the gas-phase ion-pair formation e⁻ + AlH2 → AlH⁺ + H⁻ + e⁻; CCSD(T)//ωB97X-D3(BJ) (remark: not checked against measurements); thermochemical threshold at 0 K 9.60 eV
gas-phase dissociative electron attachment e⁻ + AlMe2(NCO) → AlMe2⁻ + NCO; CCSD(T)//ωB97X-D3(BJ) (remark: not checked against measurements); thermochemical threshold at 0 K 4.52 eV
gas-phase dissociative ionization e⁻ + ZrCpF → ZrCp + F⁺ + 2 e⁻; CCSD(T)//ωB97X-D3(BJ) (remark: not checked against measurements; a ground state's spin is unsure); thermochemical threshold at 0 K 24.33 eV
gas-phase negative ion formation via e⁻ + GaFI$_2$ → GaI$_2$ + F⁻; r2SCAN-D4//ωB97X-D3(BJ) (remark: not checked against measurements); thermochemical threshold at 0 K 1.70 eV
gas-phase dissociative ionization e⁻ + AlCl2(OiPr) → AlCl(OiPr) + Cl⁺ + 2 e⁻; B2GP-PLYP-D3(BJ)//ωB97X-D3(BJ) (remark: not checked against measurements); thermochemical threshold at 0 K 17.86 eV
dipolar dissociation (DD) channel e⁻ + CF$_3$CH$_2$OH → H⁻ + [CF$_3$CHOH]⁺ + e⁻ (gas phase), parent molecule: 2,2,2-trifluoroethanol; ωB97M-V//ωB97X-D3(BJ) (remark: not checked against measurements); thermochemical threshold at 0 K 11.44 eV
fragmentation of gaseous HfF(NH$_2$) into HfF and NH$_2$⁻ upon electron capture; r2SCAN-D4//ωB97X-D3(BJ) (remark: not checked against measurements; the spin-orbit correction may lower a closed shell slightly too much); thermochemical threshold at 0 K 3.84 eV
gas-phase EI fragmentation MoCl$_3$Br + e⁻ → [MoCl$_3$]⁺ + Br + 2e⁻; PBE0-D3(BJ)//ωB97X-D3(BJ) (remark: not checked against measurements); thermochemical threshold at 0 K 11.82 eV
gas-phase dissociative electron attachment e⁻ + GeMe2(NH2)2 → GeMe(NH2)2⁻ + CH3; B2GP-PLYP-D3(BJ)//ωB97X-D3(BJ) (remark: not checked against measurements); thermochemical threshold at 0 K 1.96 eV
gas-phase dissociative ionization e⁻ + GaMe2(OMe) → GaMe2 + OCH3⁺ (rearranged) + 2 e⁻; CCSD(T)//ωB97X-D3(BJ) (remark: not checked against measurements); thermochemical threshold at 0 K 11.36 eV
gas-phase negative ion formation via e⁻ + POI$_2$ → POI + I⁻; r2SCAN-D4//ωB97X-D3(BJ) (remark: not checked against measurements); thermochemical threshold at 0 K -2.11 eV
the gas-phase dissociative electron attachment e⁻ + SnH3(SH) → SnH2(SH)⁻ + H; ωB97M-V//ωB97X-D3(BJ) (remark: not checked against measurements); thermochemical threshold at 0 K 0.81 eV
gas-phase dissociative electron attachment e⁻ + SiMe3(CH2tBu) → SiMe2(CH2tBu)⁻ + CH3; ωB97M-V//ωB97X-D3(BJ) (remark: not checked against measurements); thermochemical threshold at 0 K 2.91 eV
the gas-phase dissociative electron attachment e⁻ + IrCp(CO)2 → IrCp(CO)⁻ + CO; ωB97M-V//ωB97X-D3(BJ) (remark: not checked against measurements); thermochemical threshold at 0 K 1.28 eV
gas-phase ion-pair formation e⁻ + GeMe3(NH2) → GeMe3⁺ + NH2⁻ + e⁻; PBE0-D3(BJ)//ωB97X-D3(BJ) (remark: not checked against measurements); thermochemical threshold at 0 K 9.39 eV
gas-phase dissociative ionization e⁻ + ScCl2(OiPr) → ScCl(OiPr) + Cl⁺ + 2 e⁻; B2GP-PLYP-D3(BJ)//ωB97X-D3(BJ) (remark: not checked against measurements); thermochemical threshold at 0 K 18.16 eV